DFT results

- ZrN in Fm-3m, No. 225, migration of the P interstitial, host N pushed off its site and replaced by P in the relaxed initial state: RPBE + harmonic transition-state theory on rescaled r2SCAN geometries and vibrations (remark: not checked against measurements; the small cell strains the saddle, raising its energy; most of the impurity would be trapped at vacancies, so a measured diffusivity would be lower) base-10 logarithm of the diffusivity D (m²/s) at 100 °C -42.6, base-10 logarithm of the diffusivity D (m²/s) at 400 °C -26.5, base-10 logarithm of the diffusivity D (m²/s) at 800 °C -19.0, activation energy for diffusion from the Arrhenius slope at 400 °C 2.68 eV, log10 of the diffusion pre-exponential factor D_0 (m²/s) at 400 °C -6.4